Calculated properties

## AuBi (10$\bar{1}$0) in P6$_3$/mmc, 7.9 Å thick film
r²SCAN results
mean distance to the nearest neighbour: 2.843 Å
distance between the film's outermost nuclei: 6.279 Å
shortest distance between two atoms: 2.779 Å

## CaZnGa3 in I-4m2, (100) surface, 8.3 Å film
r²SCAN results
mean distance to the nearest neighbour: 2.660 Å
distance between the film's outermost nuclei: 6.817 Å
shortest distance between two atoms: 2.507 Å